DFT results

With PET-OMat-S (machine-learned potential), we obtain for Co8Al3C [P422] a bulk modulus of 146 GPa.

Calculations on ScAgS₂ [P4̄m2, No. 115] with BEEF-vdW yield a bulk modulus of 50 GPa.